Simulation summary

When Pd<sub>Si</sub> in titanium disilicide [Cmcm] (energetically preferred site among the inequivalent ones) is calculated with PBEsol on r2SCAN geometries (remark: not checked against measurements), the solution energy of Pd relative to bulk Pd and bulk Si is -0.54 eV.
When Ta<sub>Ti</sub> in CNTi<sub>2</sub> [I4<sub>1</sub>/amd] (ordered alloy) is calculated with RPBE on r2SCAN geometries (remark: not checked against measurements), the solution energy of Ta relative to bulk Ta and bulk Ti is 0.75 eV.
We ran HSE06 on r2SCAN geometries on an extra Ag atom in amorphous Si4O5N2 (charge +1, Fermi level at mid-gap, mean over cells' lowest sites) (remark: not checked against measurements; a learned potential made the glass) and found that its solution energy relative to a free Ag atom is -0.83 eV.
When Be on Zr's site in Zr [P63/mmc] is calculated with RPBE on r2SCAN geometries (remark: not checked against measurements), the E<sub>sol</sub>(Be) vs. bulk Be is 0.76 eV.
When an excess Ir atom in non-crystalline SnO<sub>2</sub> (charge q = -1, E<sub>F</sub> − E<sub>VBM</sub> = E<sub>g</sub>/2, mean of the per-cell minimum-energy sites) is calculated with PBEsol on r2SCAN geometries (remark: not checked against measurements; a learned potential made the glass; charge or spin leaves the guest in some cells), the solution energy with bulk iridium as the reference state is 1.42 eV and the solution energy relative to a free Ir atom is -6.96 eV.
When an excess Ni atom in non-crystalline Si<sub>2</sub>N<sub>2</sub>O (q = 0, average of the lowest-energy sites of the cells) is calculated with r2SCAN+rVV10 on r2SCAN geometries (remark: not checked against measurements; a learned potential made the glass), the solution energy with bulk nickel as the reference state is 1.32 eV and the solution energy relative to a free Ni atom is -3.53 eV.
We ran r2SCAN on Sn<sub>Ru</sub> in RuTi [Pm-3m] (rich limits from the elemental reference phases or the onset of spontaneous vacancy formation, neglecting secondary compound phases) (remark: not checked against measurements) and found that its solution energy of Sn under Ru-rich conditions, relative to bulk Sn is 2.11 eV and its solution energy of Sn under Ti-rich conditions, relative to bulk Sn is 0.42 eV.
We ran optB86b-vdW on r2SCAN geometries on a Bi-for-Al substitution in platinum dialuminide [#225] (remark: not checked against measurements) and found that its solution energy of Bi relative to bulk Bi and bulk Al is 1.89 eV.